Calculated properties

Q: What does transition-state theory on optB88-vdW//r2SCAN+rVV10 give for HfCl4 adsorbed on a full inhibitor layer of phenylphosphonic acid (bound by PhPO3H2 → PC6H6O3* + ½ H2; 2.0 per nm²), less one molecule per cell, on clean tungsten (110) surface (1.48 nm² cell) (remark: not checked against measurements; with estimated vibrations)?
A: The Arrhenius activation energy of molecular desorption (250 °C) is 2.70 eV, the log10 of the rate constant of molecular desorption in s⁻¹ (150 °C) is -13.8, the log10 of the rate constant of molecular desorption in s⁻¹ (250 °C) is -7.7 and the log10 of the rate constant of molecular desorption in s⁻¹ (350 °C) is -3.5.

Task: estimate the rev-vdW-DF2//r2SCAN+rVV10 result for the reaction Rh(acac)3 → C15H20O6Rh* + H* (by C-H scission; Rh(acac)3 = tris(acetylacetonato)rhodium) at a full inhibitor layer of (dimethylamino)trimethylsilane (bound by SiMe3(NMe2) → SiC5H14N* + ½ H2; 1.9 per nm²), less one molecule per cell, on clean ruthenium (0001) surface (1.57 nm² cell) (remark: not checked against measurements).
Answer: reaction energy (from the separated reactants to the adsorbed products) -1.79 eV

Q: What does HSE06-D3(BJ)//r2SCAN+rVV10 give for the reaction O-[C4H12NSi]* + MoO2Cl2 → O-MoO2Cl* + [C4H12NSi]Cl at a full inhibitor layer of bis(dimethylamino)dimethylsilane (bound by SiMe2(NMe2)2 + H* → SiC4H12N* + C2H7N; 1.7 per nm²), less one molecule per cell, on amorphous HfO₂ film surface with an areal OH density of 6.7/nm² (1.19 nm² cell) (remark: not checked against measurements; one patch of a glass that a learned potential made)?
A: The transition-state energy (relative to the separated reactants) is 0.39 eV, the activation barrier (from the adsorbed state) is 1.97 eV, the reaction energy (from the separated reactants to the adsorbed products) is -0.95 eV and the reaction energy (from the separated reactants to the separated products) is 0.17 eV.

Q: What does RPBE//r2SCAN+rVV10 give for the reaction F* + MoO2Cl2 → MoO2FCl2* (bound by one of its O in the place of that F) on TiN(111) surface with 1 ML of F at the lattice positions of the next N layer (0.93 nm² cell) (remark: r2SCAN+rVV10 missed its lab check on barriers; a higher saddle may lie on the way; the saddle may be that of another motion)?
A: The transition-state energy (relative to the separated reactants) is 1.16 eV.

Q: What does transition-state theory on optB88-vdW//r2SCAN+rVV10 give for the reaction Hf(NMe2)4 → C8H23HfN4* + H* (by C-H scission; Hf(NMe2)4 = tetrakis(dimethylamido)hafnium) at a full inhibitor layer of butanal (bound by butanal → C4H7O* + ½ H2; 6.1 per nm²), less one molecule per cell, on clean cobalt (0001) surface (1.47 nm² cell, gas at 10 Pa) (remark: not checked against measurements; a product has no bond to the surface, and might desorb; an unconfirmed saddle; assumes that the H is carried off; the inhibitors move aside, over an unknown barrier; the reference layer relaxed to a lower form; with estimated vibrations)?
A: The log10 of the net rate per site in s⁻¹, ignoring competing reactions (150 °C) is -17.2, the log10 of the net rate per site in s⁻¹, ignoring competing reactions (250 °C) is -15.0 and the log10 of the net rate per site in s⁻¹, ignoring competing reactions (350 °C) is -13.4.

Task: estimate the transition-state theory on optB88-vdW//r2SCAN+rVV10 result for the reaction HfCp(NMe2)3 → C11H22HfN3* + H* (by C-H scission; HfCp(NMe2)3 = (cyclopentadienyl)tris(dimethylamido)hafnium) at a full inhibitor layer of isopropanol (bound by iPrOH → C3H7O* + ½ H2; 3.4 per nm²) on bare Cu(111) (1.48 nm² cell, gas at 10 Pa) (remark: not checked against measurements; the inhibitors move aside, over an unknown barrier; with estimated vibrations).
Answer: Arrhenius activation energy of the reaction from the adsorbed state (250 °C) 1.10 eV, log10 of the rate constant of the reaction from the adsorbed state in s⁻¹ (250 °C) 2.1 and log10 of the reaction probability per collision (250 °C) -9.7

Task: estimate the r2SCAN+rVV10 result for the reaction N-H* + Ru(EtCp)2 → N-Ru(EtCp)* + EtCpH (Ru(EtCp)2 = bis(ethylcyclopentadienyl)ruthenium) on amorphous Si₃N₄ slab terminated by F (4.3 per nm²) and NH (4.3 per nm²) (1.16 nm² cell) (remark: this method missed its lab check on barriers; crowded by its periodic images; its edge-sharing tetrahedra may be unusually reactive; one patch of a glass that a learned potential made; the slab has a lower form).
Answer: activation barrier (from the adsorbed state) 2.55 eV

Task: estimate the transition-state theory on HSE06-D3(BJ)//r2SCAN+rVV10 result for the reaction Ru(dmbd)(CO)3 → Ru(dmbd)(CO)2* + CO (Ru(dmbd)(CO)3 = tricarbonyl(2,3-dimethylbutadiene)ruthenium) on Si(100)-2×1 fully covered by H–Si–Si–OH dimers with the same orientation along the row (1.18 nm² cell, gas at 10 Pa) (remark: r2SCAN+rVV10 missed its lab check on sticking probabilities; with estimated vibrations).
Answer: log10 of the net rate per site in s⁻¹, ignoring competing reactions (150 °C) -14.1, log10 of the net rate per site in s⁻¹, ignoring competing reactions (250 °C) -11.6, log10 of the net rate per site in s⁻¹, ignoring competing reactions (350 °C) -9.9 and log10 of the net rate per site in s⁻¹, ignoring competing reactions (450 °C) -8.6

Task: estimate the transition-state theory on r2SCAN+rVV10 (no better than guessing on published processes) result for the initial uptake of tricarbonyl(trimethylenemethane)ruthenium with no inhibitor on half-monolayer threefold-hollow O on Mo(110) in a 2×1 arrangement versus amorphous SiO₂ with 4.1 surface OH per nm² (precursor at 10 Pa) (remark: this method missed its lab check on sticking probabilities; first steps on ideal surfaces, not a film's selectivity; one patch of a glass that a learned potential made; the limits are for a further step that takes 1 s or no time; the reference surface relaxed to a lower form; the slab has a lower form; this approach missed its lab check on selectivity; uptake on O-covered Mo is rough).
Answer: lower limit of log10 of the uptake rate on O-covered Mo over that on SiO2 (150 °C) 2.4, lower limit of log10 of the uptake rate on O-covered Mo over that on SiO2 (250 °C) 1.6, lower limit of log10 of the uptake rate on O-covered Mo over that on SiO2 (350 °C) 1.5, upper limit of log10 of the uptake rate on O-covered Mo over that on SiO2 (150 °C) 7.5, upper limit of log10 of the uptake rate on O-covered Mo over that on SiO2 (250 °C) 8.1 and upper limit of log10 of the uptake rate on O-covered Mo over that on SiO2 (350 °C) 8.9

Task: estimate the transition-state theory on optB88-vdW//r2SCAN+rVV10 result for tris(methylcyclopentadienyl)yttrium adsorbed on a full inhibitor layer of (dimethylamino)trimethylsilane (bound by SiMe3(NMe2) + H* → SiC3H9* + C2H7N; 2.8 per nm²) on amorphous SiO₂ film surface with an areal OH density of 4.1/nm² (1.45 nm² cell) (remark: not checked against measurements; one patch of a glass that a learned potential made; the slab has a lower form; with estimated vibrations).
Answer: Arrhenius activation energy of molecular desorption (250 °C) 0.93 eV, log10 of the rate constant of molecular desorption in s⁻¹ (150 °C) 7.1, log10 of the rate constant of molecular desorption in s⁻¹ (250 °C) 9.3 and log10 of the rate constant of molecular desorption in s⁻¹ (350 °C) 10.7